First-principles data

compound  space group  case  functional  result
4H-silicon carbide  -  P_Si–C_Si, 4H polytype, charge +1, C1 symmetry, local vibrational mode: the 5th highest of 7, mostly of atoms other than the defect's C and P, in a phonon gap  r²SCAN  mode KE fraction on a C neighbor at 1.68 Å from the defect C (lower value of 2 such neighbors) 0.05
diamond cubic Si  Fd-3m  B on Si's site next to interstitial Na, charge 0, C3v symmetry, local vibrational mode: the highest of 2  r²SCAN  fractional contribution of the defect's boron atom to the kinetic energy of the mode 0.86; squared amplitude of the normalized mass-weighted eigenvector on a Si atom 2.07 Å from the defect B 0.10; fractional contribution of the defect's sodium atom to the kinetic energy of the mode 0.02; tilt of the defect B atom's oscillation direction away from ⟨111⟩ 1 deg